First-principles data

crystal & space group & system & functional & remark & result \\
\hline
orthorhombic NiVO$_4$ & Imma, No. 74 & (001) in-plane biaxial strain of +2.4%, no out-of-plane cell relaxation & r2SCAN & - & average nearest-neighbour interatomic distance 1.807 angstrom; min. Ni–1NN distance 1.914 angstrom; maximum distance from Ni to its first-shell neighbors 2.095 angstrom \\
monoclinic ordered CdSnAs$_{0.5}$Sb$_{1.5}$ & C2, No. 5 & (100) in-plane biaxial strain of -2.25%, no out-of-plane cell relaxation & r2SCAN & - & average nearest-neighbour interatomic distance 2.680 angstrom; min. As–1NN distance 2.620 angstrom; maximum distance from As to its first-shell neighbors 2.624 angstrom \\
rhombohedral Al$_7$NP$_3$As$_3$ & R3m, No. 160 & lattice parameters set to Ga$_7$NP$_3$As$_3$ values & r2SCAN & - & average nearest-neighbour interatomic distance 2.294 angstrom; Al-site bond distance averaged over the first neighbor shell 2.348 angstrom \\
Rb2Sc2Sb2S & I4/mmm & on the lattice of Rb2Sc2Bi2S & r2SCAN & - & average nearest-neighbour interatomic distance 2.925 angstrom; ⟨d$_{NN}$⟩ (Sb site, 4-fold coordination) 3.143 angstrom \\
tetragonal BaMg$_2$LaMn & P4/mmm, No. 123 & - & PBEsol & doubtful & average nearest-neighbour interatomic distance 2.793 angstrom; lattice parameter c 4.943 angstrom \\
trigonal TiVMn$_4$ & P-3m1, No. 164 & lattice parameters set to TiNbMn$_4$ values & PBEsol & - & average nearest-neighbour interatomic distance 2.448 angstrom; ⟨d$_{NN}$⟩ (V site, 16-fold coordination) 2.782 angstrom \\
β-W-type Nb$_3$In & - & uniaxial ε_[110] = +1.5%, ε$_⊥$ = 0 & r2SCAN & - & average nearest-neighbour interatomic distance 2.735 angstrom; min. In–1NN distance 2.971 angstrom; maximum distance from In to its first-shell neighbors 3.000 angstrom \\
rhombohedral MnFeF$_6$ & R-3, No. 148 & lattice parameters set to MnNiF$_6$ values & PBEsol & - & average nearest-neighbour interatomic distance 1.846 angstrom; ⟨d$_{NN}$⟩ (Fe site, 6-fold coordination) 1.954 angstrom \\
cubic Cu$_3$N & - & +3.6% shear, axes [001] and [110] & r2SCAN & - & average nearest-neighbour interatomic distance 1.894 angstrom; min. N–1NN distance 1.894 angstrom; maximum distance from N to its first-shell neighbors 1.894 angstrom \\
Ba2SnZr3O9 & P4/mmm & on the lattice of Pb2SnZr3O9 & r2SCAN & - & average nearest-neighbour interatomic distance 2.245 angstrom; ⟨d$_{NN}$⟩ (Ba site, 12-fold coordination) 2.946 angstrom \\
orthorhombic In$_3$AuAl$_2$Sb$_6$ & Pmm2, No. 25 & lattice parameters set to In$_3$GaAl$_2$Sb$_6$ values & r2SCAN & - & average nearest-neighbour interatomic distance 2.715 angstrom; ⟨d$_{NN}$⟩ (Au site, 4-fold coordination) 2.676 angstrom \\
tetragonal ordered In$_{0.6}$Ga$_{0.4}$Sb & I-4m2, No. 119 & +1.5% shear, axes [110] and [001] & r2SCAN & - & average nearest-neighbour interatomic distance 2.738 angstrom; min. In–1NN distance 2.810 angstrom; maximum distance from In to its first-shell neighbors 2.826 angstrom \\